Within r²SCAN, In3Ni2Sn3Sr2 in C2 is found to have a mean distance from Sn to its nearest neighbour of 2.517 Å and a mean distance from In to its nearest neighbour of 2.557 Å. CGe3SiSn3 in Amm2 was studied in r²SCAN, where its mean distance from Sn to its nearest neighbour equals 2.361 Å.